First-principles data

Within RPBE//rev-vdW-DF2, the reaction Al(hfac)I2* → AlI2* + hfac* on Al-terminated θ-CuAl2(001) (hfac: hexafluoroacetylacetonate) is found to have an ETS − E(gas-phase reactant) of -0.46 eV.
HCHO* → CH₂* + O* on Cu(111) was studied in RPBE//rev-vdW-DF2, where its ETS − E(gas-phase reactant) equals 1.79 eV.
Within RPBE//rev-vdW-DF2, the decomposition of surface-bound MoF₆ to surface-bound MoF₅ and F on Mo(321) with 10.8 coadsorbed H atoms per nm² (1.11 nm² cell) (remark: further bonds break past the saddle) is found to have an ETS − E(gas-phase reactant) of -1.02 eV.
Within RPBE//rev-vdW-DF2, the surface reaction *HF → *F + *H on the Ir(211) surface already carrying 14.6 fluorine atoms per nm² (1.09 nm² cell) (remark: the layer has a lower arrangement that the search missed; the layer rearranges into a higher form than its reference, and a lower one may exist; only an estimate, as no saddle converged) is found to have an ETS − E(gas-phase reactant) of 2.09 eV and a change in transition-state energy from the clean surface, with both energies relative to the gas of 1.74 eV.
Within rev-vdW-DF2, N₂H₄* → 2 NH₂* on NH-precovered Ru(0001) (9.8 NH/nm²) (1.02 nm² cell) (remark: this method missed its lab check on clean surfaces' barriers; the barrier may be too high, as the path starts above the reactants' lowest state; the layer rearranges into a higher form than its reference, and a lower one may exist; any barrier to entering the layer is left out) is found to have an ETS − E(gas-phase reactant) of -0.21 eV.
the reaction Ir(EtCp)(cod)* → Ir(cod)* + (EtCp)* on Si-terminated IrSi(011) (axes b < a < c) (cod: 1,5-cyclooctadiene) was studied in RPBE//rev-vdW-DF2 (remark: the barrier may be far too high, as the path may not begin at the reactant's lowest pose; DFT didn't follow the whole path), where its ETS − E(gas-phase reactant) equals 2.09 eV.
Within rev-vdW-DF2, SiH₃CH₃(a) → CH₃(a) + SiH₃(a) at the Si-terminated TaSi₂(10-12) surface (remark: this method missed its lab check; only an estimate, as no saddle converged; a reactant or product has no intact minimum; further bonds break past the saddle) is found to have an ETS − E(gas-phase reactant) of 0.36 eV.
Within RPBE//rev-vdW-DF2, SiI₃OCH(CH₂N(CH₃)₂)(CH₃)* → SiI₂OCH(CH₂N(CH₃)₂)(CH₃)* + I* on the Si-terminated NiSi₂(111) surface is found to have an ETS − E(gas-phase reactant) of 0.74 eV.
dissociation of adsorbed C₂H₆ into 2 adsorbed CH₃ on Rh(211) was studied in RPBE//rev-vdW-DF2, where its ETS − E(gas-phase reactant) equals 1.83 eV.
Within RPBE//rev-vdW-DF2, the decomposition of H₂O* to OH* + H* over aluminum-terminated RuAl(100) with preadsorbed oxygen (20.5 atoms/nm²) (1.07 nm² cell) (remark: the layer has a lower arrangement that the search missed; the barrier may be too high, as the path starts above the reactants' lowest state; the surface itself rearranges; the layer rearranges into a higher form than its reference, and a lower one may exist; may include a further rebuilding of the surface) is found to have an ETS − E(gas-phase reactant) of 1.50 eV and a change in transition-state energy from the clean surface, with both energies relative to the gas of 1.33 eV.
Within RPBE//rev-vdW-DF2, Si₂H₆* → SiH₃SiH₂* + H* on Si-terminated tetragonal MoSi₂(112) with 16.9 preadsorbed Si atoms/nm² (1.24 nm² cell) (remark: the layer has a lower arrangement that the search missed; the surface itself rearranges; counts from the reactant's rearranged layer) is found to have an ETS − E(gas-phase reactant) of 0.73 eV.
Within RPBE//rev-vdW-DF2, surface decomposition of SiCl₂I₂* to SiCl₂I* + I* on the Si termination of tetragonal-phase WSi₂(112) is found to have an ETS − E(gas-phase reactant) of -0.44 eV.